First-principles data

hexagonal La2O3 in P-3m1, Al on La's site next to N on O's site, charge -1, at a 4-fold site of O, C1 but nearly Cs symmetry, local vibrational mode: the 3rd highest of 4; DFT-r2SCAN; KE(defect Al)/KE(mode): 0.38; mode kinetic energy fraction on O at 1.82 Å from the defect Al atom (higher value of 2 such neighbors): 0.35; KE(O)/KE(mode) for O at 1.82 Å from defect Al (lower ratio of 2 such atoms): 0.14; angle between the c axis and the displacement of the defect Al atom: 86 °
hexagonal GaN, Mg$_\text{Ga}$-F$_\text{i}$ associate, charge 0, Cs symmetry, local vibrational mode: the 6th highest of 6, in a phonon gap; DFT-r2SCAN; kinetic energy fraction of the mode localized on a Ga neighbor at 2.71 Å from the defect Mg: 0.02; angle between the c axis and the displacement of the defect Mg atom: 83 °
zinc-blende GaP in F-43m, interstitial H, charge +1, C3v symmetry, local vibrational mode: the 2nd highest of 4, 2-fold degenerate; DFT-r2SCAN; KE(defect H)/KE(mode): 0.32; kinetic energy fraction of the mode localized on a P neighbor at 1.42 Å from the defect H: 0.25; kinetic energy fraction of the mode localized on a Ga neighbor at 1.87 Å from the defect H: 0.07; largest single-atom fractional contribution to the kinetic energy of the mode among 3 nearby phosphorus atoms: 0.06; fraction of the mode's kinetic energy on a nearby P atom (2nd largest contribution among 3 such atoms): 0.06; mode kinetic energy fraction on the 3rd-largest contributor of 3 nearby P atoms: 0.05
zinc-blende AlAs in F-43m, vacancy of As next to interstitial H, charge 0, C2v symmetry, local vibrational mode: the 5th highest of 7, mostly of atoms other than the defect's H, in a phonon gap; DFT-r2SCAN (remark: the cell may be too small; may depend on the cell's size and k-points); modal KE fraction (nearby Al, higher value of 2): 0.21; modal KE fraction (nearby Al, lower value of 2): 0.19; normalized kinetic energy distribution (KED) weight in the mode for a neighboring Al atom 1.84 Å away from the defect's H: 0.17; normalized kinetic energy distribution (KED) weight in the mode for a neighboring Al atom 1.83 Å away from the defect's H: 0.14
ordered Hf$_{0.5}$Zr$_{0.5}$O$_2$ in Pc, monoclinic, Si$_\text{Hf}$-Ta$_\text{Hf}$ associate, polar orthorhombic phase, Hf and Zr in alternate (001) planes, charge +1, C1 symmetry, local vibrational mode: the highest of 3, mainly a stretch of O-Si; DFT-r2SCAN; normalized kinetic energy distribution (KED) weight in the mode for a neighboring O atom 1.64 Å away from the defect's Si: 0.51; KE(defect Si)/KE(mode): 0.34; normalized kinetic energy distribution (KED) weight in the mode for a neighboring O atom 1.67 Å away from the defect's Si: 0.04; normalized kinetic energy distribution (KED) weight in the mode for a neighboring O atom 1.69 Å away from the defect's Si: 0.03
monoclinic HfO$_2$ in P2$_1$/c, monoclinic, C$_\text{O}$-Sc$_\text{Hf}$ associate, charge 0, at a 3-fold site of O, C1 symmetry, local vibrational mode: the only one, mainly a stretch of O-C; DFT-r2SCAN; KE(defect C)/KE(mode): 0.67; normalized kinetic energy distribution (KED) weight in the mode for a neighboring O atom 1.40 Å away from the defect's C: 0.32
4H-SiC, S$_\text{Si}$ defect, 4H polytype, charge 0, Cs symmetry, local vibrational mode: the highest of 4 found about its light atoms, mostly of atoms other than the defect's S, in a phonon gap; DFT-r2SCAN; fractional contribution to the mode kinetic energy from a C atom in the neighbourhood of the defect: 0.27; kinetic energy fraction of the mode localised on the largest contributor of the 3 C neighbours at 1.81 Å from the defect S: 0.20; squared amplitude of the normalized mass-weighted eigenvector on a C atom 1.81 Å from the defect S, 2nd largest of 3 such values: 0.14; 3rd largest fractional contribution to the mode kinetic energy among the 3 C neighbors 1.81 Å away from the S of the defect: 0.07; KE(defect S)/KE(mode): 0.04
cubic diamond (C), N$_\text{i}$ defect, charge -1, C2v symmetry, local vibrational mode: the 2nd highest of 2; DFT-r2SCAN; KE(defect N)/KE(mode): 0.54; kinetic energy fraction of the mode localized on a C neighbor at 1.37 Å from the defect N: 0.21; kinetic energy fraction of the mode localized on a C neighbor at 1.38 Å from the defect N: 0.21; angle of the mode eigenvector to a ⟨110⟩ axis at the defect's nitrogen atom: 0 °